formula & symmetry & functional & result \\
\hline
Ca2GaVO6 & P21/c & DFT (r2SCAN) & hole effective mass at 7° from the c axis 3.1 m_0; hole effective mass at 7 degrees from the direction perpendicular to the bc plane 3.7 m_0; hole mass along the b-axis 3.9 m_0 \\
rhombohedral Rb$_{3}$La$_{3}$PuO$_{8}$ & R$\bar{3}$m & DFT (r2SCAN) & basal-plane hole effective mass 5.0 m_0; m*$_{h}$,∥c 50 m_0 \\
orthorhombic Pb$_{2}$CuPaS$_{5}$ & Cmc2$_{1}$ & DFT (r2SCAN) & m*$_{h}$,∥c 0.86 m_0; a-axis hole effective mass 0.97 m_0 \\
monoclinic Tl$_{5}$LaS$_{4}$ & C2/m & r2SCAN+rVV10 & hole mass along the b-axis 0.25 m_0; effective mass of holes at 7° to the ab-plane normal 0.31 m_0; m$_{h}$* (7° from a) 1.8 m_0 \\
hexagonal Cs$_{4}$RbNaAs$_{2}$ & P$\bar{6}$m2 & r2SCAN+rVV10 & basal-plane hole effective mass 2.8 m_0; m*$_{h}$,∥c 8.9 m_0 \\
trigonal TlVSbI$_{6}$ & P312 & r2SCAN+U+rVV10 & basal-plane hole effective mass 7.5 m_0; m*$_{h}$,∥c 7.0 m_0 \\
Y2Mo2O7 & I41/a & r2SCAN+U & basal-plane hole effective mass 1.5 m_0; m*$_{h}$,∥c 4.9 m_0 \\
monoclinic BaSr$_{2}$MnCl$_{8}$ & P2/m & r2SCAN+U+rVV10 & hole effective mass m$_{h}$* at 7° to the [101] axis 1.5 m_0; hole effective mass m$_{h}$* at 8° to the [10$\bar{1}$] axis 16 m_0; hole mass along the b-axis 40 m_0 \\
rhombohedral As$_{2}$Se$_{3}$ & R$\bar{3}$m & r2SCAN+rVV10 & basal-plane hole effective mass 0.37 m_0; m*$_{h}$,∥c 0.34 m_0 \\
tetragonal Ba$_{5}$Er$_{8}$Zn$_{4}$O$_{21}$ & I4/m & DFT (r2SCAN) & basal-plane hole effective mass 5.7 m_0; m*$_{h}$,∥c 0.59 m_0 \\
monoclinic Sr$_{3}$Ti$_{5}$O$_{12}$ & C2/c & r2SCAN+U & hole effective mass m$_{h}$* normal to the (001) plane 28 m_0; hole mass along the b-axis 35 m_0; a-axis hole effective mass 38 m_0 \\
monoclinic Ca$_{6}$Sb$_{3}$As & P2$_{1}$/c & r2SCAN+rVV10 & hole effective mass at 17° from the c axis 0.52 m_0; hole mass along the b-axis 1.3 m_0; hole effective mass at 17 degrees from the direction perpendicular to the bc plane 2.7 m_0 \\